DFT results

We ran DFT-PBEsol on a (0001) slab of Mo3NaSe3 (space group P6_3/m) (t_film = 8.9 Å) and found that its ionization potential is 4.5 eV. We ran r2SCAN+D3(BJ) on AgScP2S6 (space group P-31c) and found that its hole effective mass (harmonic mean over directions) is 2.199 m_0.